Calculated properties

amorphous SiO₂ with 4.1×10¹⁴ OH/cm², reaction O-H* + MoOF4 → O-MoOF3* + HF at a full inhibitor layer of (dimethylamino)trimethylsilane (bound by SiMe3(NMe2) + H* → SiC3H9* + C2H7N; 2.8 per nm²), 1.45 nm² cell, gas at 10 Pa | transition-state theory on ωB97M-V//r2SCAN+rVV10 (remark: not checked against measurements; an unconfirmed saddle; one patch of a glass that a learned potential made; the slab has a lower form; with estimated vibrations) | log10 of the net rate per site in s⁻¹ at 250 °C, ignoring competing reactions: -10.5 | log10 of the net rate per site in s⁻¹ at 400 °C, ignoring competing reactions: -8.4 | log10 of the net rate per site in s⁻¹ at 550 °C, ignoring competing reactions: -7.1